DFT results

clinoenstatite (MgSiO3), substitutional Pr impurity at the Mg site, site multiplicity 4, Wyckoff letter e, coordinates 0.24 0.01 0.46 by r²SCAN with HSE06 band edges => emission FWHM at 300 K for hole capture in charge state 0 0.68 eV
Cu6SnWSe8 [F-43m], Nb on W's site by r²SCAN with HSE06 band edges => (0/-1) defect level above the top of the valence band 0.17 eV, (0/-1) defect level below the bottom of the conduction band 0.88 eV
(100)-oriented monoclinic SrTeO3·H2O surface [No. 14], H-terminated, with O beneath, from the bulk band edges by r²SCAN+rVV10 => ionization energy 6.54 eV
(100)-oriented cubic ordered Ga0.75Al0.25P surface [No. 215], terminated by a half layer of Ga, with 2 P beneath, from the bulk band edges by r2SCAN => ionization energy 5.23 eV
(100)-oriented beta-AgVO3 surface [No. 8], terminated by a half layer of Ag, with O and O beneath, from the bulk band edges by HSE06 => electron affinity (EA) 4.43 eV
AgZn2AlSe4 [I-42m], Zn on Al's site by r²SCAN with HSE06 band edges => number of unpaired spins in charge state +1 0.00, number of unpaired spins in charge state 0 1, number of unpaired spins in charge state -1 0.00
cubic Sr(NO3)2 [No. 205], Cu interstitial, μ_i fixed by the host's decomposition phases by r²SCAN with HSE06 band edges (remark: further charges may be stable) => defect formation energy ΔH_D,q (q = +2, E_F = E_V) -0.81 eV, defect formation energy ΔH_D,q (q = +1, E_F = E_V) 0.21 eV, defect formation energy ΔH_D,q (q = 0, E_F = E_V) 4.47 eV
half-Heusler ZrRhSb, Rh monovacancy by r²SCAN with HSE06 band edges => number of unpaired spins in charge state +1 0.00, number of unpaired spins in charge state 0 1, number of unpaired spins in charge state -1 2, number of unpaired spins in charge state -2 1, number of unpaired spins in charge state -3 0.00
Ag2In2SeS3 [C2] by r²SCAN+rVV10 => energy above the hull (EAH) 7 meV per atom, energy of cohesion 3.48 eV atom⁻¹, crystal density 5.15 g/cc
Ca8AsP3I4 [R-3m], I vacancy, site 9d at 0.5 0 0.5 by DD-RSH-CAM => (+1/0) defect level above the top of the valence band 1.67 eV, (+1/0) defect level below the bottom of the conduction band 1.08 eV, (0/-1) defect level above the top of the valence band 2.55 eV, (0/-1) defect level below the bottom of the conduction band 0.20 eV
(311)-oriented orthorhombic LaOS surface [No. 64], O2S-terminated, with La4S2 beneath, from the bulk band edges by HSE06 => electron affinity (EA) 2.27 eV
ZnB4O7 [Cmcm], (010) surface, ending in O over 2 B (out of B2O4), Zn, 4 O (out of B2O4) and 2 O, from the bulk band edges by HSE06 => electron affinity (EA) -0.09 eV